DFT results

[r²SCAN] (001) Cu6In6Y surface [Immm, orthorhombic]: surface formation energy = 1.05 J/m2
[r²SCAN] PtO [P42/mmc], interstitial O (remark: with the framework broken): O–host binding energy for a single guest atom = -1.58 eV
[the Wannier-Mott model (on r²SCAN's masses and permittivity)] HgZn2Te3 [Cc] (remark: by the Wannier-Mott model): computed exciton binding energy included in the optical gap = 0.01 eV
[r²SCAN] Se4Tb5 [R-3m, rhombohedral]: average volume per atom = 25.5 Å^3/atom
[the study of doping limits (r²SCAN, against HSE06's band edges)] AgDyTe2 [P-42_1m, tetragonal]: n-type Fermi-level pinning position below the conduction band edge = 0.598 eV, p-type Fermi-level pinning energy above the valence-band maximum = -0.15 eV
[r²SCAN] EuMgPd [Pnma, orthorhombic] (remark: the magnetic order is undecided): max. atomic moment = 6.82 μB, Js = 1.18 T, absolute spin polarisation at the Fermi level = 42 %, energy of the lowest non-ferromagnetic order relative to the ferromagnetic state = 2 meV per magnetic atom
[GW (G₀W₀@r²SCAN)] BaO3Sr2 [P-3m1, trigonal], start: r²SCAN: computed VBM–CBM gap = 4.84 eV
[r²SCAN+rVV10] B8 MgTe: formation enthalpy = -1.01 eV atom⁻¹; vs observed: MgTe (wurtzite (B4), P63mc): formation enthalpy = -208 kJ/mol (298 K)
[an optimally tuned hybrid (PBE-based, with a spin-orbit correction)] BeO2Zn [I-42d, tetragonal]: computed Eg^dir − Eg (optimally tuned hybrid) = 0.00 eV
[r²SCAN+U] (01-12) corundum-type Ga2O3 surface: surface formation energy = 1.54 J/m2
[HSE] GeMnO4Zn [Pnma, orthorhombic]: high-frequency dielectric constant = 3.50, lowest optical phonon frequency at Γ = 36 1/cm, frequency of the highest optical mode at the Γ point (LO–TO splitting included) = 834 1/cm
[GGA-PBEsol] (10-10) WC-type NNb surface: surface formation energy = 2.86 J/m2